Formula, Symmetry, Theory, Formation energy [eV per atom]
Ta3TiW2Pt2, I4mm, DFT (PBEsol), -0.4